Calculations on the In-As hydrolysis step in acidic wet etching of InAs (modeled by the In(OH)2(H2O)-AsH2 cluster) with aqueous H3O⁺ (1 further explicit water, etchant at 1 mol/L, hydrolysis) with LC-ωPBE-D3(BJ)/SMD//B3LYP-D4 (remark: this method missed its lab check; includes the metal's uptake of water; the metal may hold too few waters; with so few waters the separated reactants lie too high, so the etchant seems too reactive) yield a Gibbs energy of the reactant complex relative to the separated reactants (25 °C) of -53.0 kJ/mol, a Gibbs energy of the first transition state relative to the separated reactants (3 H transfers, 25 °C) of 42.9 kJ/mol, a Gibbs energy of the intermediate relative to the separated reactants (with the bond whole and no new group other than water on the metal, 25 °C) of -20.9 kJ/mol and a Gibbs energy of the product complex relative to the separated reactants (25 °C) of 0.8 kJ/mol.

With transition-state theory on rev-vdW-DF2 on r2SCAN+rVV10 geometries, we obtain for one Si guest atom on free-standing monolayer 1H-WS2 with a top-and-bottom pair of V_S (closest possible) (remark: not checked against measurements; bonds of the sheet break open; rough, by a factor of ten or more; no tunnelling) a log10 of the rate of crossing the barrier through the sheet in s⁻¹ (from where it lands, 25 °C) of -36.5 and a log10 of the rate of crossing the barrier through the sheet in s⁻¹ (from where it lands, 400 °C) of -9.0.